- MnPa6Br15 (Im-3m): HSE06 magnitude of the largest Pa magnetic moment within atomic spheres 1.02 Bohr magnetons, magnitude of the largest Mn magnetic moment within atomic spheres 0.91 Bohr magnetons
- C10H21NO7 (P21): r2SCAN+rVV10 m*_DOS (electrons) 9.7 m_0, Nc at room temperature 7.6e+20 cm⁻³, energy offset of the second conduction band from the first 0.00 eV, effective mass of holes 6.3 m_0, density-of-states mass md* for holes 7.2 m_0, hole effective density of states (Nv) at room temperature 4.9e+20 cm⁻³
- Sr2BiCmO6 (P21/c): r2SCAN maximum spin moment within an atomic sphere 6.28 Bohr magnetons, energy change from the most favourable altermagnetic order to the most favourable competing order -0.6 meV per magnetic atom
- ordered Mg0.5Cd0.5Te0.5Se0.5 (I212121): r2SCAN+rVV10 elastic modulus c44 20.3 GPa, elastic modulus c55 20.4 GPa, elastic modulus c66 21.2 GPa